SnSi3Ge4 in No. 156, external pressure of 1.5 GPa; rSCAN; calculated band-gap energy 0.00 eV
RhPdZnAl in P4mm; HSE06 (remark: doubtful: it includes the strain energy of another functional's geometry); formation energy from the elements -0.99 eV/atom
Y2Rh3Zn in No. 166; r2SCAN+SOC; electronic density of states near the Fermi level (within about 0.2 eV) 0.562 states/eV per atom
Mo2GaC MAX phase; PBEsol; electronic density of states near the Fermi level (within about 0.2 eV) 0.557 states/eV per atom